DFT results

When TiTa2C2 in No. 71 is calculated with DFT (r2SCAN), the lowest optical-branch frequency at the BZ center (negative for an imaginary mode) is 158.3 cm^-1. We ran hybrid DFT (HSE06) on CsNaZn2Sb2 in No. 164 (remark: without LO-TO splitting) and found that its highest-frequency Γ mode without LO–TO splitting is 204 cm^-1. We ran r2SCANh on CdGa2S3Se in No. 1 and found that its calculated Eg (direct) is 3.083 eV. When InAlS3 in No. 160 is calculated with DFT (LDA) (remark: doubtful), the CBM effective mass is 0.21 mₑ.